DFT results

DD-r2SCAN gives interstitial C in zinc-blende SiGe [F-43m] (an ordered alloy, in its lowest form at each charge) (remark: not checked against measurements) a lowest principal value of the elastic dipole (positive if it expands the crystal) (charge -1, Fermi level at the valence band top) of -5.7 eV, a middle principal value of the elastic dipole (positive if it expands the crystal) (charge -1, Fermi level at the valence band top) of 4.1 eV and a highest principal value of the elastic dipole (positive if it expands the crystal) (charge -1, Fermi level at the valence band top) of 15.9 eV. LAK on r2SCAN geometries predicts that a Ga atom (bonded to 4 O; 3.69 Å from the defect) at an O vacancy holding one H (charge +1; as H on metal; the missing O was bonded to 3 Ga; nearest metals Ga at 1.8 Å, Ga at 2.0 Å, Ga at 2.3 Å, Ga at 3.1 Å and Ga at 3.2 Å) in amorphous Ga2O3 (remark: such values missed their lab check; a learned potential made the glass) has a quadrupole coupling C_Q of ⁷¹Ga of -16.5 MHz. r2SCAN+rVV10//rev-vdW-DF2 gives decomposition of adsorbed CHC(C)C to adsorbed CCC and adsorbed CH on the Ru(10-15) surface (remark: the same calculation in rev-vdW-DF2 missed its lab check) an activation barrier from the adsorbed reactant of 0.63 eV. r2SCAN+rVV10 gives Zn and W co-doped wurtzite GaN (6.25% and 2.08% of cation sites, respectively) (fully relaxed, single Ga44Zn3WN48 SQS, single domain) a clamped-ion piezoelectric constant e33 of -0.87 C/m², an internal-strain part of the piezoelectric constant e33 of 1.65 C/m² and a clamped-ion elastic constant C33 of 454 GPa. a collision-limit estimate on ωB97M(2)//PBE0-D3(BJ) predicts that the gas-phase reaction AlMe2(SiH3) → AlMe2 + SiH3 (remark: not checked against measurements) has a log10 of an upper bound on the high-pressure rate constant in s⁻¹ (200 °C) of -15.7, a log10 of an upper bound on the high-pressure rate constant in s⁻¹ (300 °C) of -10.0 and a log10 of an upper bound on the high-pressure rate constant in s⁻¹ (400 °C) of -6.1. LAK on r2SCAN geometries gives an O atom (bonded to 3 In and 1 Ga; 2.92 Å from the defect) at an O vacancy (charge +2; the missing O was bonded to 2 In and 1 Ga; nearest metals In at 2.2 Å, Ga at 2.9 Å, Zn at 3.2 Å, In at 3.4 Å and Ga at 3.8 Å) in amorphous 2:1:1 indium-gallium-zinc oxide (remark: such values missed their lab check; a learned potential made the glass) a quadrupole coupling C_Q of ¹⁷O of -2.55 MHz. r2SCAN meta-GGA predicts that Li on Cd's site at the I2 stacking fault on (0001) in CdS [P63mc] (charge -1) has a Bader charge of Li (on the site nearest the fault plane) of 0.89 e, a distance from Li to its nearest atom (on the site nearest the fault plane) of 2.449 Å, a Bader charge of Li (far from the fault) of 0.89 e and a distance from Li to its nearest atom (far from the fault) of 2.45 Å. harmonic transition-state theory on r2SCAN+rVV10//rev-vdW-DF2 predicts that decomposition of adsorbed CHC(O)O to adsorbed CO2 and adsorbed CH on the Rh(111) surface (remark: the same calculation in rev-vdW-DF2 missed its lab check on barriers; the slab's lower magnetic state isn't used) has a log10 of the forward rate constant in s⁻¹ (200 °C) of 9.7, a log10 of the forward rate constant in s⁻¹ (300 °C) of 10.3, a log10 of the forward rate constant in s⁻¹ (400 °C) of 10.7 and a log10 of the backward rate constant in s⁻¹ (300 °C, per site at unit coverages) of 1.9. HSE06 on r2SCAN geometries predicts that an In atom (bonded to 5 O; to 6 O without the defect; 3.09 Å from the defect) at interstitial H (charge +1; as a hydroxyl; nearest metals In at 2.5 Å, In at 2.8 Å, In at 2.9 Å, In at 3.1 Å and In at 3.1 Å) in amorphous 3:1:1 indium-gallium-zinc oxide (remark: such values missed their lab check, which had only other elements; a learned potential made the glass) has a quadrupole coupling C_Q of ¹¹⁵In of 131 MHz. optB88-vdW//rev-vdW-DF2 gives SiH3Br* decomposition to SiH2Br* + H* on the Si termination of C49-TiSi2(021) in the a < c < b cell setting (remark: the same calculation in rev-vdW-DF2 missed its lab check; the saddle has no imaginary mode on a rigid slab) an activation barrier from the adsorbed reactant of 0.07 eV and an energy of the transition state relative to the gas-phase reactant of -0.26 eV. PBE0-D3(BJ)/SMD//B3LYP-D4 gives the aqueous cleavage of the Si-N bond of Si(NHSiH3)(NH2)2-NH2 (a cluster model of silicon nitride) by acid hydrolysis with H3O⁺ (3 further explicit waters, etchant at 1 mol/L, associative path) (remark: this method missed its lab check) a Gibbs energy of the product complex relative to the separated reactants (25 °C) of -117.4 kJ/mol. r2SCAN+rVV10 gives a substrate-free HfO2 film with a thickness of 5 cation layers, cut parallel to the (111) plane of the polar Pca21 crystal (c-axis polarization, 3 HCl added to each side of the slab, in-plane cell area 45 Å²) (remark: not checked against measurements) a polar displacement in the film's middle as a share of the bulk's (along the bulk's direction) of 76 %, a polar displacement of the cations relative to the anions in the film's middle (in-plane magnitude) of 0.216 Å and a polar displacement of the cations relative to the anions in the film's middle (toward the positive face) of 0.072 Å. rev-vdW-DF2 gives AlMe2Cl adsorbed on TiN(111), with a full layer of NH in the places of the next N (coverage 1.08 per nm², intact) (remark: an idealized termination; a bond of the surface opens) a shortest bond from adsorbate Al to surface N of 1.94 Å. transition-state theory on optB88-vdW//r2SCAN+rVV10 (no better than guessing on published processes) gives the initial uptake of tricarbonyl(trimethylenemethane)ruthenium after the inhibitor (dimethylamino)trimethylsilane (100 Pa; a layer with a one-molecule gap in each cell wherever it stays) on bare Ru(0001) versus amorphous SiO2 with 4.1 F per nm² (precursor pressure at the surface 10 Pa) (remark: r2SCAN+rVV10 missed its lab check on sticking probabilities; first steps on ideal surfaces, not a film's selectivity; one patch of a glass that a learned potential made; the slab has a lower form; this approach missed its lab check on selectivity; uptake on Ru(0001) may be too high; uptake on fluorinated SiO2 is rough) a log10 of the uptake rate on Ru(0001) over that on fluorinated SiO2 (150 °C) of 19.2, a log10 of the uptake rate on Ru(0001) over that on fluorinated SiO2 (250 °C) of 16.2 and a log10 of the uptake rate on Ru(0001) over that on fluorinated SiO2 (350 °C) of 14.2. r2SCAN+rVV10 predicts that barium-doped ZrO2 in the polar Pca2_1 phase, Ba on 6.25% of cation sites with compensating V_O on 3.12% of O sites ((111) thin film under +2% epitaxial strain, equal biaxial, one Zr30Ba2O62 SQS supercell, single-domain, Cartesian 1 along the longest lattice vector of the polar cell, 3 along +P with fluorite as the zero of polarization) (remark: not checked against measurements; the polar phase is strongly distorted) has an elastic constant C44 of 70 GPa, an elastic constant C55 of 28 GPa and an elastic constant C66 of 45 GPa. harmonic transition-state theory on r2SCAN+rVV10//rev-vdW-DF2 predicts that the reaction AlHI* → AlI* + H* on Al/Rh-terminated RhAl(110) (remark: the same calculation in rev-vdW-DF2 missed its lab check on barriers; a bond is so stretched that an adsorbate may be little more than its pieces) has a log10 of the forward rate constant in s⁻¹ (200 °C) of 13.0, a log10 of the forward rate constant in s⁻¹ (300 °C) of 13.0 and a log10 of the forward rate constant in s⁻¹ (400 °C) of 13.0.